Calculated properties

Within r2SCAN, tetragonal Ag₂NaAsSe₄ [I-4] (remark: doubtful) is found to have an orientationally averaged effective hole mass (harmonic average) of 1.217 mₑ.

monoclinic K₂NaN₉ [C2/m] was studied in DD-r²SCANH, where its calculated energy gap equals 7.83 eV.

rhombohedral PbGe₄SSe₄ [R3m] was studied in PET-OMat-S (machine-learned potential) (remark: without LO-TO splitting), where its highest-frequency Γ mode without LO–TO splitting equals 236 cm-1.

Within PBEsol, cubic Cu₃AsSe₄ [P-43m] is found to have a Poisson's ratio (Voigt–Reuss–Hill average) of 0.390, a longitudinal acoustic velocity (polycrystalline average) of 4.196 km s⁻¹, a transverse wave speed cT in a polycrystalline solid of 1.780 km s⁻¹ and a Debye temperature from elastic wave velocities of 215.4 K. Experiment gives Cu3AsSe4 (I-42m) a longitudinal speed of sound of 3.5 km/s (298 K, ultrasound) and a transverse speed of sound of 2.1 km/s (298 K, ultrasound). Experiment gives Cu3AsSe4 (sphalerite, F-43m) a Debye temperature of 169 K.